Computed values

regular O atom near the interface of Al2O3 on cation-terminated In0.5Ga0.5As(001), 1.2 Å into the amorphous Al2O3 from interface 1, the upper cation-terminated (001) face of In0.5Ga0.5As against Al2O3, total charge +1, reaction: H in a bond of the channel → H on the interface's O | r2SCAN + transition-state theory with a kT/h prefactor (remark: one path at one site in one model; the bonds that change differ from those named; not checked against measurements) | lg(kf/s⁻¹), ZPE-corrected, at 125 °C -1.0 | lg(kf/s⁻¹), ZPE-corrected, at 400 °C 4.9 | log10 of the ZPE-corrected reverse rate constant in s⁻¹ at 125 °C -4.4 | log10 of the ZPE-corrected reverse rate constant in s⁻¹ at 400 °C 2.9
a Si dangling bond (backed by two Si and one O) near the interface of HfSiO4 on Si(001), 0.6 Å into the Si from interface 2, the lower (001) face of Si against HfSiO4, total charge 0, reaction: Si-Cl + H2O → Si-OH + HCl | r2SCAN + transition-state theory with a kT/h prefactor (remark: one path at one site in one model; more than one step, with one saddle converged; not checked against measurements) | lg(kf/s⁻¹), ZPE-corrected, at 125 °C -5.3 | lg(kf/s⁻¹), ZPE-corrected, at 400 °C 2.4 | log10 of the ZPE-corrected reverse rate constant in s⁻¹ at 125 °C 10.9 | log10 of the ZPE-corrected reverse rate constant in s⁻¹ at 400 °C 12.0
normal C-C bond near the interface between SiO₂ and the polar faces of 4H-SiC (model 4), 1.1 Å into the 4H-SiC from interface 1, the Si face, (0001), of 4H-SiC against SiO2, total charge 0, reaction: C-C + H2S → C-SH + H-C | HISS + transition-state theory with a kT/h prefactor (remark: one path at one site in one model; an end point may not be fully relaxed; more than one step, with one saddle converged; not checked against measurements) | lg(kf/s⁻¹), ZPE-corrected, at 125 °C -29.0 | lg(kf/s⁻¹), ZPE-corrected, at 400 °C -11.7
O dangling bond with one Si back-bond near the SiO₂/Si₀.₅Ge₀.₅(001) interface, with the Si₀.₅Ge₀.₅ strained to Si, 5.3 Å into the amorphous SiO2 from interface 1, total charge 0, reaction: O-H → bare O + H on a nearby anion | RPBE + transition-state theory with a kT/h prefactor (remark: one path at one site in one model; not checked against measurements) | lg(kf/s⁻¹), ZPE-corrected, at 125 °C -20.0 | lg(kf/s⁻¹), ZPE-corrected, at 400 °C -6.3 | log10 of the ZPE-corrected reverse rate constant in s⁻¹ at 125 °C 9.1 | log10 of the ZPE-corrected reverse rate constant in s⁻¹ at 400 °C 10.9